Simulation summary

## monoclinic Ba4Ga2O in P2_1/m, neutral Ga vacancy defect (6-fold site), relative to the pure elements, supercell of 28 atoms
r2SCAN results
energy of formation: 1.20 eV

## tetragonal Ca2AgGa6Sn in P-4m2, neutral Sn on the Ga site (site 3 of 4), relative to the pure elements, supercell of 30 atoms
PBEsol results
energy of formation: 0.67 eV

## monoclinic Pt4SSe4Te3 in Cm, neutral Se vacancy defect (site 4 of 4), relative to the pure elements, supercell of 24 atoms
r2SCAN+rVV10 results
energy of formation: 1.89 eV

## orthorhombic TaNbW6 in Cmmm, neutral W vacancy defect (site 1 of 3), relative to the pure elements, supercell of 32 atoms
PET-OMat-S (machine-learned potential) results
energy of formation: 3.50 eV

## Zr3Ti3Au2 in Pmm2, neutral Zr-on-Au antisite (site 1 of 2), 32-atom cell, from the pure elements
r2SCAN+SOC results
remark: doubtful: it includes the strain energy of another functional's geometry
energy of formation: 2.63 eV

## orthorhombic W3CoB3 in Cmcm, neutral B vacancy defect (9-fold site), relative to the pure elements, supercell of 42 atoms
BEEF-vdW results
remark: doubtful: it includes the strain energy of another functional's geometry
energy of formation: 1.33 eV

## HfTaFe4 in P-3m1, neutral Fe vacancy (site 2 of 3), 36-atom cell, from the pure elements
PET-OMat-S (machine-learned potential) results
energy of formation: 1.93 eV

## orthorhombic K2Ag2TiSe4 in C222, neutral Se on the Ag site (site 2 of 2), relative to the pure elements, supercell of 36 atoms
SevenNet-l3i5 (machine-learned potential) results
energy of formation: 0.92 eV